Formula	Symmetry	Case	experiment	Theory	Remark	Result
trigonal MoVS2Se2	P3m1, no. 156	-	-	LDA	doubtful: it includes the strain energy of another functional's geometry	formation energy per atom -0.89 eV/atom
GeGaSbTe4	-	2D slab	-	rVV10	doubtful	work function Φ 5.00 eV
indium monoselenide	-	2D slab, 2L, θ = 180°, Se atop In	-	PBE+D3(BJ)	-	lattice constant a 4.030 Å; average nearest-neighbour interatomic distance 2.662 Å; vertical distance between the top and bottom atoms 13.77 Å; interlayer separation d (center to center) 8.387 Å
In2Al2SbAsP2	Pmm2	1 + 1 superlattice	-	LDA	-	conduction-band effective mass 0.10 m_0
gallium(II) selenide	-	2D slab	-	LAK	-	CBM depth below vacuum 3.18 eV
HfSeTe	-	2D slab, bilayer, 180° twist, Te on top of Te	-	LDA	-	work function Φ 5.13 eV
trigonal Zr3Nb3Hg2	P321, no. 150	SL with (m, n) = (3, 3)	-	PBEsol	-	density ρ 10.19 g/cc; average nearest-neighbour interatomic distance 2.736 Å; lattice constant a 7.592 Å; c 9.338 Å; Zr–neighbour distance averaged over the 14 closest atoms 3.157 Å; Nb–neighbour distance averaged over the 14 closest atoms 3.093 Å
orthorhombic ordered PdGe0.5Si0.5	Pmc2_1, no. 26	-	-	LDA	-	DOS near EF (about ±0.4 eV) 0.273 states/eV per atom
ScBiSe2Te	-	2D slab, bilayer, parallel stacking, Te over Sc	-	PBE+D3(BJ)	doubtful	ionization potential (IP) 6.17 eV
bismuth(III) sulfide	-	2D slab, bilayer, parallel stacking, S over Bi	-	PBE+D3	-	ionization potential (IP) 6.29 eV
gallium(II) sulfide	-	2D slab, double layer, 180° relative rotation, S facing a hollow of the other layer	-	LDA	-	CBM depth below vacuum 4.10 eV
NiPdGe2	P21/m	1 + 1 superlattice	-	PBE	-	theoretical energy gap 0.00 eV
B3 aluminum antimonide	-	-	bulk modulus 59.3 GPa (sphalerite, 300 K, from elastic constants, ultrasonic wave propagation)	PBE+D3(BJ)	-	bulk elastic modulus 55 GPa
orthorhombic ordered Ba0.5Sr0.5O2	Pmmn, no. 59	SL with (m, n) = (2, 2)	-	SevenNet-0 (machine-learned potential)	-	formation energy per atom -1.91 eV/atom
tetragonal ordered Cs0.5Rb0.5Br	P4/mmm, no. 123	SL with (m, n) = (1, 1)	-	PBE0@PBE	-	theoretical energy gap 6.14 eV
PtSe2	-	sheet	-	r²SCAN+SOC	doubtful: it includes the strain energy of another functional's geometry	formation energy per atom -0.43 eV/atom